First-principles data

According to the Bethe-Salpeter equation (on r2SCAN's bands), InTaF6 in R-3 has a Bethe-Salpeter binding energy E_b of the first singlet exciton of 1.120 eV, a splitting between the lowest singlet and the lowest bright exciton of 0.000 meV, a total oscillator strength density of the lowest-lying bright exciton of 0.25 per nm³ and a ΔE_ST of 971.6 meV.